Simulation summary

We ran GGA-PBEsol on a slab cut parallel to the (001) plane of ordered Mg0.2Cd0.8O (thickness of about 9 Å, with substitution of the outermost Cd by Zn) and found that its average distance from each atom to its closest neighbor is 2.100 angstrom, its z_max − z_min of the atomic positions is 6.718 angstrom and its substituent–host nearest-neighbor distance in the film is 2.006 angstrom. We ran r²SCAN on the (11-20) facet of trigonal ordered In0.5Ga0.5P in P3m1, no. 156 (6.0 Å thick layer) and found that its average distance from each atom to its closest neighbor is 2.381 angstrom, its vertical distance between the film's topmost and bottommost nuclei is 4.537 angstrom and its separation of the closest pair of atoms is 2.298 angstrom. When the (110) facet of orthorhombic Mg3ZrPt2 in Pmc2_1, no. 26 (7.4 Å thick layer) is calculated with r²SCAN, the average distance from each atom to its closest neighbor is 2.624 angstrom, the vertical distance between the film's topmost and bottommost nuclei is 6.742 angstrom and the separation of the closest pair of atoms is 2.528 angstrom. When a slab cut parallel to the (110) plane of TaCuZn2 (thickness of about 8 Å, with substitution of the outermost Cu by Au) is calculated with GGA-PBEsol, the average distance from each atom to its closest neighbor is 2.583 angstrom, the z_max − z_min of the atomic positions is 6.179 angstrom and the substituent–host nearest-neighbor distance in the film is 2.586 angstrom. We ran r²SCAN on the (100) facet of tetragonal Ag4Zn5 in I4/mmm, no. 139 (16.5 Å thick layer) and found that its average distance from each atom to its closest neighbor is 2.667 angstrom, its vertical distance between the film's topmost and bottommost nuclei is 15.10 angstrom and its separation of the closest pair of atoms is 2.580 angstrom. We ran r²SCAN on the (001) facet of monoclinic AuO in C2/c, no. 15 (5.1 Å thick layer) and found that its average distance from each atom to its closest neighbor is 1.960 angstrom, its vertical distance between the film's topmost and bottommost nuclei is 3.972 angstrom and its separation of the closest pair of atoms is 1.937 angstrom. When the (11-20) facet of rhombohedral LiRuO3 in R-3c, no. 167 (5.1 Å thick layer) is calculated with r²SCAN, the average distance from each atom to its closest neighbor is 1.855 angstrom, the vertical distance between the film's topmost and bottommost nuclei is 4.401 angstrom and the separation of the closest pair of atoms is 1.766 angstrom. We ran r²SCAN on the (11-20) facet of rhombohedral Ti2In2N in R-3m, no. 166 (9.4 Å thick layer) and found that its average distance from each atom to its closest neighbor is 2.351 angstrom, its vertical distance between the film's topmost and bottommost nuclei is 8.172 angstrom and its separation of the closest pair of atoms is 1.935 angstrom. When the (100) facet of monoclinic ordered In2S1.5Se1.5 in C2, no. 5 (4.9 Å thick layer) is calculated with HSE, the average distance from each atom to its closest neighbor is 2.581 angstrom, the vertical distance between the film's topmost and bottommost nuclei is 3.493 angstrom and the separation of the closest pair of atoms is 2.517 angstrom. We ran HSE on the (11-20) facet of rhombohedral MgBe2Zn2S5 in R3m, no. 160 (5.5 Å thick layer) and found that its average distance from each atom to its closest neighbor is 2.174 angstrom, its vertical distance between the film's topmost and bottommost nuclei is 4.166 angstrom and its separation of the closest pair of atoms is 2.009 angstrom. When the (110) facet of tetragonal Ba2SrMg in P4mm, no. 99 (9.0 Å thick layer) is calculated with r²SCAN, the average distance from each atom to its closest neighbor is 3.805 angstrom, the vertical distance between the film's topmost and bottommost nuclei is 6.447 angstrom and the separation of the closest pair of atoms is 3.493 angstrom. When the (101) facet of tetragonal Ir4Rh3 in I4/mmm, no. 139 (8.0 Å thick layer) is calculated with r²SCAN, the average distance from each atom to its closest neighbor is 2.596 angstrom, the vertical distance between the film's topmost and bottommost nuclei is 7.360 angstrom and the separation of the closest pair of atoms is 2.560 angstrom. We ran r²SCAN on the (10-10) surface of Ti3N in R-3c (4.4 Å film) and found that its average distance from each atom to its closest neighbor is 1.973 angstrom, its vertical distance between the film's topmost and bottommost nuclei is 2.958 angstrom and its separation of the closest pair of atoms is 1.873 angstrom. We ran r²SCAN on the (110) facet of tetragonal Ti2Al3 in P4/m, no. 83 (13.3 Å thick layer) and found that its average distance from each atom to its closest neighbor is 2.722 angstrom, its vertical distance between the film's topmost and bottommost nuclei is 12.38 angstrom and its separation of the closest pair of atoms is 2.680 angstrom. We ran r²SCAN on the (100) facet of tetragonal MgLaGa2Al in I-4m2, no. 119 (10.8 Å thick layer) and found that its average distance from each atom to its closest neighbor is 2.727 angstrom, its vertical distance between the film's topmost and bottommost nuclei is 9.315 angstrom and its separation of the closest pair of atoms is 2.498 angstrom. We ran GGA-PBEsol on a slab cut parallel to the (100) plane of Y3Sc7 (t_film ≈ 8 Å, surface ∥ parent {110}_cubic, outermost Sc → Zr) and found that its average distance from each atom to its closest neighbor is 3.144 angstrom, its z_max − z_min of the atomic positions is 6.654 angstrom and its substituent–host nearest-neighbor distance in the film is 2.987 angstrom.